When rocksalt TiN is calculated with r²SCAN, the degree of current spin polarization (negative when minority-spin dominated) is 0.00 %, the minimum plasma frequency over all directions is 7.86 eV, the intraband plasma frequency maximised over crystal directions is 7.86 eV, the ρλ is 6.0 10⁻¹⁶ Ω m², the ρλ figure of merit along the optimum axis is 6.0 10⁻¹⁶ Ω m² and the ρλ along the worst axis is 6.0 10⁻¹⁶ Ω m².